wurtzite BeO in P63mc, Ni migration by the vacancy mechanism, path: the lowest for long-range travel within one plane, on Be's site, paired with a vacancy of Be, charge -2; DFT-r2SCAN (remark: a rival form or path lies close; the supercell may bias an open shell's anisotropy; not checked against measurements); minimum eigenvalue of ΔPij = Pij(saddle) − ⟨Pij(ground state)⟩, averaged over orientations, P being the elastic dipole tensor (positive for expansion): -5.4 eV; middle eigenvalue of ΔP = P_saddle − ⟨P_ground state⟩, with ⟨ ⟩ the average over orientations (positive for lattice expansion): -0.8 eV; largest principal value of the saddle-point elastic dipole tensor relative to the orientationally averaged ground-state dipole tensor (positive for lattice expansion): 12.5 eV
fcc nickel, vacancy-assisted diffusion of substitutional tin on nickel sites, path: the lowest for long-range travel; DFT-PBEsol (remark: the same calculation in RPBE missed its lab check); minimum eigenvalue of ΔPij = Pij(saddle) − ⟨Pij(ground state)⟩, averaged over orientations, P being the elastic dipole tensor (positive for expansion): -1.9 eV; middle eigenvalue of ΔP = P_saddle − ⟨P_ground state⟩, with ⟨ ⟩ the average over orientations (positive for lattice expansion): 0.7 eV; largest principal value of the saddle-point elastic dipole tensor relative to the orientationally averaged ground-state dipole tensor (positive for lattice expansion): 8.8 eV